Crystal & Space group & System & Functional & Remark & Result \\
\hline
the gas-phase reaction SiF3(OPh) → SiF3 + OPh & - & - & CCSD(T)//PBE0-D3(BJ) & not checked against measurements & DH_298 (bond dissociation enthalpy) 449.8 kJ mol⁻¹ \\
Si & - & C–N defect pair (Cᵢ–Nᵢ), charge -1, Cs symmetry, local vibrational mode: the 4th highest of 6 & r2SCAN meta-GGA & - & KE(defect N)/KE(mode) 0.68; mode KE fraction on one Si (1.74 Å from defect N) 0.22; mode KE fraction on one Si (1.77 Å from defect N) 0.06; mode KE fraction on one Si (1.71 Å from defect N) 0.02; angle between ⟨100⟩ and the displacement of the defect N atom 24 ° \\
bare (001)-oriented monoclinic HfO₂ surface & - & ordered monolayer of the thiol C18H38S (R-SH → RS* + H*, R = octadecyl, H* on a surface anion), 3.79 × 10¹⁴ molecules/cm², 1 per cell & optB88-vdW on rev-vdW-DF2 geometries & not checked against measurements & per-molecule reaction energy ΔEr (from the uncoated surface and gaseous reactant, ΔEr < 0 favorable) -3.64 eV \\
surface reaction CH₃C(C)C(C)CH_ads → CH₃CC_ads + CHCC_ads over Ru(101̄1) & - & - & harmonic transition-state theory on optB88-vdW//rev-vdW-DF2 & the same calculation in rev-vdW-DF2 missed its lab check on barriers & log₁₀ of the forward rate constant kf (s⁻¹) at 200 °C 5.2; log₁₀ of the forward rate constant kf (s⁻¹) at 300 °C 6.6; log₁₀ of the forward rate constant kf (s⁻¹) at 400 °C 7.7; log10 of the reverse reaction rate per site in s⁻¹ at unit coverages and 300 °C 1.8 \\
a Si dangling bond (backed by three Si) near the interface of HfO2/SiO2 on Si(001) & - & 0.4 Å into the Si from interface 1, the upper (001) face of Si against SiO2, total charge 0, reaction: Si-H → bare Si + H in a nearby bond & RPBE & one path at one site in one model; the same calculation in HSE06 missed its lab check & ΔE‡ (forward) 2.29 eV \\
α-quartz GeO2 & P3121 & vacancy of Ge, charge -4 & r2SCAN meta-GGA & such values missed their lab check; an unsure alignment & O 1s initial-state CLS (binding-energy scale, perfect-crystal reference) of one atom at a distance of 2.4 Å from the defect centre -3.14 eV; O 1s initial-state CLS (binding-energy scale, perfect-crystal reference) of one atom at a distance of 2.5 Å from the defect centre -2.99 eV; O 1s initial-state CLS (binding-energy scale, perfect-crystal reference) of one atom at a distance of 3.0 Å from the defect centre -2.92 eV; O 1s initial-state CLS (binding-energy scale, perfect-crystal reference) of one atom at a distance of 3.1 Å from the defect centre -2.98 eV; Ge 2p initial-state CLS (binding-energy scale, perfect-crystal reference) of one atom at a distance of 3.3 Å from the defect centre -2.37 eV; Ge 2p initial-state CLS (binding-energy scale, perfect-crystal reference) of one atom at a distance of 3.4 Å from the defect centre -2.38 eV \\
TiO₂ (brookite, 1 Si in place of Ti per 8 f.u. cell) & - & P1 symmetry, relaxed to zero stress & r²SCAN+rVV10 & not checked against measurements; the brookite cell's phonons weren't tested & average length of the bonds to titanium 1.941 Å; Ti effective coordination number 5.8; average length of the bonds to silicon 1.797 Å; Si effective coordination number 6 \\
gas-phase dissociative electron attachment e⁻ + GaMe2(NCO) → GaMe(NCO)⁻ + CH3 & - & - & PBE0-D3(BJ)//ωB97X-D3(BJ) & not checked against measurements & thermodynamic threshold (T = 0 K) 1.28 eV \\
bare (001)-oriented monoclinic WO₃ surface & - & ordered monolayer of the thiol C10H5F17S (R-SH → RS* + H*, R = 1H,1H,2H,2H-perfluorodecyl, H* on a surface anion), 1.84 × 10¹⁴ molecules/cm², 1 per cell & rev-vdW-DF2 & protons moved, so the layer isn't quite the equation's product & number of tail bonds in the gauche conformation 0 per cell; average number of bonds between adsorbate and surface, Nb 1 per molecule; adsorbate–substrate bond distance r(S–W) 2.80 Å \\
wurtzite ZnO & P63mc & vacancy of O, charge +1, spin 1/2, about C3v symmetry, nucleus: O with 4 Zn at 1.92 to 2.01 Å, 3.25 Å from the atom with the most spin, mean of 9 alike & HSE06 hybrid DFT & this charge is never the stable one & a_iso(¹⁷O) -14.5 MHz; b(¹⁷O) in A∥ = a + 2b -3.67 MHz; quadrupolar coupling constant χ of oxygen-17 -0.86 MHz; quadrupolar asymmetry parameter ηQ 0.19; integrated spin magnetization in the atom's Voronoi volume 0.023 electrons; s-orbital spin population in the atom's PAW sphere 0.002 electrons \\
wurtzite GaN with Be on 25% of the cation sites and Si on 25% of the cation sites & - & stress-free, one quasi-random Ga24Be12Si12N48 cell & DFT (PBEsol) & not checked against measurements & lattice constant a 3.037 Å; lattice constant c 4.942 Å \\
amorphous mixed oxide of indium, gallium and zinc in the atomic proportions 1:1:2 & - & Zn atom (bonded to 5 O; 2.76 Å from the defect) at interstitial H (charge -1; as a hydroxyl; nearest metals In at 2.5 Å, In at 2.6 Å, Zn at 2.6 Å, Zn at 2.8 Å and In at 2.9 Å) & HSE06 on r²SCAN geometries & such values missed their lab check; a learned potential made the glass; metals trap two of the electrons, and in HSE06 such forms are almost never as stable as charge +1 & ⁶⁷Zn quadrupole coupling constant (C_Q) 20.6 MHz \\
amorphous mixed oxide of indium, gallium and zinc in the atomic proportions 1:1:4 & - & O atom (bonded to 1 Ga and 3 Zn; 3.69 Å from the defect) at an O vacancy (charge 0; the missing O was bonded to 1 In, 1 Ga and 1 Zn; nearest metals In at 1.9 Å, Zn at 2.0 Å, Ga at 2.0 Å, Zn at 3.2 Å and Zn at 3.3 Å) & LAK on r²SCAN geometries & such values missed their lab check; a learned potential made the glass; it may ionize in a larger cell; the sign means little, as η is near 1 & NQCC C_Q for ¹⁷O -2.08 MHz \\
gaseous NiCl2(C2H4)⁺ & - & rearranged, cation of: dichloro(ethylene)nickel & ωB97M-V//ωB97X-D3(BJ) & - & multiplicity of the electronic ground state 2 \\
2H-MoS₂ & - & Mo-site Gd (GdMo) & r²SCAN+rVV10 & - & Q_Bader(Gd), q = 0 1.62 e; Q_Bader(Gd), q = -2 1.57 e; Q_Bader(Gd), q = -3 1.55 e \\
one added water molecule (whole or as two hydroxyls) in amorphous In-Ga-Zn oxide (In:Ga:Zn = 5:1:3) & - & at a site beside a void where it rests at charge 0 as two hydroxyls, with O bonded to Zn at 2.06 Å, In at 2.23 Å, In at 2.24 Å, and O bonded to Zn at 2.08 Å, In at 2.15 Å, In at 2.51 Å, Fermi level at the conduction band minimum, against water vapour & DD-PBE0 & a learned potential made the glass; not checked against measurements, and a related check on crystals missed; without dispersion; one site in one model & defect formation energy E^f[X^q] for q = 0 -0.78 eV \\
tetragonal (P42/nmc) Hf₀.₅Zr₀.₅O₂ co-doped with Y on 6.25% and Gd on 6.25% of the cation sites, with compensating vacancies on 3.12% of the O sites & - & cell and ions relaxed to zero stress, single Hf₁₄Zr₁₄Y₂Gd₂O₆₂ SQS cell & r²SCAN+rVV10 & not checked against measurements; the tetragonal cell is distorted, and is tetragonal only on average; nearer to cubic than to tetragonal & shortest cell edge in the pseudocubic setting 5.120 Å; intermediate pseudo-cubic cell parameter 5.131 Å; maximum pseudocubic lattice parameter 5.133 Å \\
amorphous Cu₅₀Ta₅₀ with one Cu atom replaced by Ag & - & mean value over the sites sampled & PBEsol on r²SCAN geometries & not checked against measurements; a learned potential made the glass; only 2 sites gave a value; sites were chosen for an easy hop of the host's atom & defect-pair binding energy with a neighbouring V_Cu (positive: attractive, negative: repulsive) 0.11 eV; vacancy exchange barrier with a neighboring Cu vacancy 0.51 eV \\
the reaction Mo(N(CH3)2)2* + H* → Mo(N(CH3)2)* + HN(CH3)2* on Si-terminated tetragonal MoSi2(112) & - & - & harmonic transition-state theory on optB88-vdW//rev-vdW-DF2 & the same calculation in rev-vdW-DF2 missed its lab check on barriers & lg(kf/s⁻¹) at 200 °C, site-normalised, unit coverages -5.7; lg(kf/s⁻¹) at 300 °C, site-normalised, unit coverages -2.4; lg(kf/s⁻¹) at 400 °C, site-normalised, unit coverages -0.1; log10 of the reverse reaction rate per site in s⁻¹ at unit coverages and 300 °C 4.3 \\
aqueous conversion of [Hf(C6H5O7)(OH)(H2O)3] (distorted capped trigonal prismatic, singlet, ligand bound by 1 alcohol O and 2 carboxyl O, protonated at carboxyl O) to [Hf(C6H6O7)(OH)2(H2O)] (octahedral, singlet, ligand bound by 1 alcohol OH and 2 carboxyl O, protonated at carboxyl O and coordinated alcohol O) & - & balanced by liquid water; ligand, in any protonation state: citrate & ωB97M-V/SMD//B3LYP-D4 with no outer waters & not checked against measurements & standard ΔG at 25 °C 4.7 kJ mol⁻¹ \\
hydrogenated a-SiC containing 42 atom % H (Si₄₀C₄₄H₆₀ supercell) & - & one CO molecule, lowest-energy interstitial site of one cell, centre 2.28 Å from the nearest pristine host atom, shortest contact with the host C···H 2.24 Å & r²SCAN+rVV10 & not checked against measurements; the glass is a bond-switching model; for the intact gas, which may also react with the glass & incorporation energy E_inc (free-gas reference, negative means bound) -0.03 eV; solution-energy zero-point correction ΔE_ZPE 0.04 eV \\
the gas-phase dissociative electron attachment e⁻ + Au(OH) → Au⁻ + OH & - & - & B2GP-PLYP-D3(BJ)//ωB97X-D3(BJ) & not checked against measurements & thermodynamic threshold (T = 0 K) 0.17 eV \\
oxidative attack of H₂O₂ on the Si–Si bond of Si(SiH₃)₃–SiH₃ (a cluster representing silicon) in water & - & with 3 extra water molecules treated explicitly, 1 mol L⁻¹ etchant, oxidation via a multistep mechanism & r²SCAN-D4/SMD//B3LYP-D4 & this method missed its lab check; the change with temperature is unreliable & log10 of the pseudo-first-order Eyring rate constant per bond in s⁻¹ at 80 °C and 1 mol/L etchant -1.7 \\
atomic H adsorbed on bare α-Al2O3(0001) & - & coverage 0.73 per nm² & ωB97M-V//r²SCAN+rVV10 & not checked against measurements & adsorption energy E_ads (negative = exothermic) -0.97 eV; adsorption energy using one-half the total energy of free H₂ as the zero 1.39 eV \\
gaseous ReO(NMe2) & - & name: (dimethylamido)oxorhenium & ωB97M-V without VV10//ωB97X-D3(BJ) & - & dipole moment 5.11 D \\
the gas-phase dissociation Ru(CO)2(CNMe) → Ru(CO)2 + CNMe & - & CNMe: methyl isocyanide & CCSD(T)//ωB97X-D3(BJ) & not checked against measurements & bond dissociation energy (BDE) at 0 K 1.89 eV \\
amorphous mixed oxide of indium, gallium and zinc in the atomic proportions 1:3:6 & - & O atom (bonded to 1 Ga and 3 Zn; 3.47 Å from the defect) at an O vacancy holding one H (charge +1; as H on metal; the missing O was bonded to 1 In, 1 Ga and 2 Zn; nearest metals Ga at 1.9 Å, Zn at 2.0 Å, Zn at 2.4 Å, In at 2.8 Å and Zn at 3.6 Å) & r2SCAN meta-GGA & such values missed their lab check; a learned potential made the glass & NQCC C_Q for ¹⁷O 3.24 MHz; ηQ 0.81 \\
β-Si₃N₄ & - & N-site Se (SeN), Wyckoff position 2c, coordinated by 3 Si at an average distance of 1.73 Å, most favourable growth conditions, Δμ_Se = -0.77 eV and Δμ_N = -2.23 eV relative to the elemental phases & r²SCAN with HSE06 band edges & not converged with the cell's size; the defect may not keep this charge in a larger cell; an unsure finite-size correction; not checked against measurements & defect formation energy of the +3 charge state for EF at the valence band edge 1.30 eV \\
HfCp(NMe2)3 adsorbed on a free sheet of graphene & - & coverage 0.77 per nm², intact & RPBE-D3//r²SCAN+rVV10 & not checked against measurements & adsorption energy E_ads (negative = exothermic) -0.68 eV \\
(110) slab in vacuum with 10 cation layers cleaved from bulk rock-salt MgO (space group Fm-3m) & - & 2×2 slab, coverage of 5 HF per 50 Å² on each face & one-shot HSE06 on r²SCAN+rVV10 orbitals and geometries & this method missed its lab check; some molecules are loosely bound and turn easily; sensitive to the arrangement of H; the k-mesh can miss a band edge & ionisation energy from the bulk band edge (mean of both faces) 8.68 eV \\
SiHCl₃* → SiCl₃* + H* on Cl-precovered, Si-terminated CoSi₂(111) (9.0 Cl/nm²) & - & periodic surface cell of 1.12 square nanometres & harmonic transition-state theory on r²SCAN+rVV10//rev-vdW-DF2 & the same calculation in rev-vdW-DF2 missed its lab check on clean surfaces' barriers; the surface itself rearranges; the barrier may be too high, as the path starts above the reactants' lowest state; the layer rearranges into a higher form than its reference, and a lower one may exist; may include a further rebuilding of the surface; may be too fast, as any rise to the separated fragments isn't counted & log₁₀ of the forward rate constant kf (s⁻¹) at 200 °C -18.9; log₁₀ of the forward rate constant kf (s⁻¹) at 300 °C -13.6; log₁₀ of the forward rate constant kf (s⁻¹) at 400 °C -9.9 \\
CoF₂ + O⁻ channel of DEA to gaseous CoOF₂ & - & - & CCSD(T)//ωB97X-D3(BJ) & not checked against measurements; some of this molecule's thresholds have a large triples correction & thermodynamic threshold (T = 0 K) 0.65 eV \\